Q: What does DFT (LDA) give for TiSe2 (space group Fm-3m) (under 2 GPa) (remark: doubtful: it includes the strain energy of another functional's geometry)?
A: The ΔH relative to P42/nmc is 49.78 meV atom⁻¹.